At the r2SCAN+rVV10 level, Mg3In2Se6 in #146 shows a calculated direct band gap of 1.50 eV.

At the r2SCAN meta-GGA level, Cs3LaAc2O6 in #12 shows a Cs 5p orbital occupancy per atom of 5.9, a centroid of the occupied Cs 5p PDOS (E_VBM = 0) of -8.14 eV, a La 5d orbital occupancy per atom of 1.2, a centroid of the occupied La 5d PDOS (E_VBM = 0) of -1.44 eV, a La 4f orbital occupancy per atom of 0.2 and a centroid of the occupied La 4f PDOS (E_VBM = 0) of -0.67 eV.

According to r2SCAN meta-GGA, ScInO3 in #148 has an effective mass of electrons of 0.48 m_0.

At the r2SCAN meta-GGA level, La2MoO4(SeO3)2 in #2 shows an effective mass of electrons of 10.00 m_0.